Simulation summary

| formula | symmetry | system | theory | result |
|---|---|---|---|---|
| ordered In$_{0.75}$Ga$_{0.25}$As$_{0.25}$Sb$_{0.75}$ | Pmm2 | +5.4% shear strain between [100] and [010] | PW91 | elastic strain energy 4.567 meV/atom; shear stress 0.832 GPa |
| Pt$_3$Cu | Pmmm | +2.4% uniaxial strain along [001], other dimensions held | MACE-MPA-0 (machine-learned potential) | elastic strain energy 7.922 meV/atom; uniaxial stress (tension positive) 6.750 GPa |
| BiSbS$_3$ | - | nanosheet, +0.8% biaxial strain in its plane | DFT-LDA | elastic strain energy 1.100 meV/atom; mean in-plane stress (σ$_{xx}$ + σ$_{yy}$)/2 (negative in compression) 0.822 N/m |
| alpha-cristobalite SiO2 | P41212 | -1% biaxial strain in the (100) plane | Tersoff (force field) | elastic strain energy 0.934 meV/atom; average of the two in-plane principal stresses (tension taken as positive) -1.002 GPa |
| Sr2ZrTiO6 | I4/m | -0.75% biaxial strain in the (001) plane | rigid-ion Morse (force field) | elastic strain energy 1.220 meV/atom; average of the two in-plane principal stresses (tension taken as positive) -2.005 GPa |
| SnGeN2 | Ima2 | +3.6% shear strain between [001] and [100] | PET-MAD-S 1.6 (machine-learned potential) | elastic strain energy 2.889 meV/atom; shear stress 1.876 GPa |
| ordered CdS$_{0.5}$Se$_{0.5}$ | Cm | +3% shear strain between [100] and [010] | Stillinger-Weber (force field) | elastic strain energy 2.504 meV/atom; shear stress 1.019 GPa |
| ordered Sn$_{0.5}$Ge$_{0.25}$Si$_{0.25}$ | Pm | -3% uniaxial strain along [001] | MACE-MPA-0 (machine-learned potential) | elastic strain energy 6.063 meV/atom; uniaxial stress (tension positive) -2.301 GPa |